DFT results

[r2SCAN + spin-orbit coupling] Ca3In2As4 (space group Pnnm, orthorhombic), free holes (remark: The undoped crystal's own electrons and holes change the coefficient by 10 μV/K or more up to 10¹⁸ per cm³ at 900 K, and the second set's often at heavier doping and lower temperature too. Those values hang on the gap, and on giving electrons and holes the same relaxation time. r2SCAN usually makes a gap too narrow. HSE06 gives these bands a gap of 0.82 eV): Seebeck coefficient α for a doping density of 1e+18/cm³ at room temperature = 337 μV/K, Seebeck coefficient α for a doping density of 1e+19/cm³ at room temperature = 163 μV/K, Seebeck coefficient α for a doping density of 1e+20/cm³ at room temperature = 65 μV/K, Seebeck coefficient α for a doping density of 1e+21/cm³ at room temperature = 33 μV/K
[r2SCAN + spin-orbit coupling] HoPtBi (space group F-43m, cubic), free holes (remark: The undoped crystal's own electrons and holes change the coefficient by 10 μV/K or more up to 10¹⁹ per cm³ at 300 K, up to 10²⁰ at 600 K and up to 10²⁰ at 900 K, and the second set's often at heavier doping and lower temperature too. Those values, of which some even have their sign reversed, hang on the overlap, and on giving electrons and holes the same relaxation time. In the DFT code and without spin-orbit coupling, HSE06 gives these bands no gap): Seebeck coefficient α for a doping density of 1e+18/cm³ at room temperature = -62 μV/K, Seebeck coefficient α for a doping density of 1e+19/cm³ at room temperature = -46 μV/K, Seebeck coefficient α for a doping density of 1e+20/cm³ at room temperature = 43 μV/K
[r2SCAN + spin-orbit coupling] CaZn7O8 (space group P3m1, trigonal), n-type conduction: Seebeck coefficient α for a doping density of 1e+18/cm³ at room temperature = -307 μV/K, Seebeck coefficient α for a doping density of 1e+19/cm³ at room temperature = -131 μV/K, Seebeck coefficient α for a doping density of 1e+20/cm³ at room temperature = -36 μV/K
[r2SCAN + spin-orbit coupling] orthorhombic-I ZrO2 (space group Pbca, orthorhombic), n-type conduction: Seebeck coefficient α for a doping density of 1e+18/cm³ at room temperature = -595 μV/K, Seebeck coefficient α for a doping density of 1e+19/cm³ at room temperature = -398 μV/K, Seebeck coefficient α for a doping density of 1e+20/cm³ at room temperature = -210 μV/K, Seebeck coefficient α for a doping density of 1e+21/cm³ at room temperature = -85 μV/K